GaInYScN4 [R3m, #160], m/n superlattice, m = 1, n = 1 by optB88-vdW → electron band mass 0.34 m₀